Simulation summary

Crystal	Space group	Functional	Mass density [g/cm^3]	Mean nearest-neighbour distance [angstrom]	Cell parameter a [angstrom]	Unit-cell parameter c [angstrom]	avg. NN distance at the Ni site (14 neighbors) [angstrom]
NiCu2	I4/mmm	r2SCAN	9.319	2.482	2.501	10.58	2.638